Computed values

Zr3NiCu2 (Cmmm, no. 65) was studied in r²SCAN, where its N(EF) equals 0.85 per eV per atom.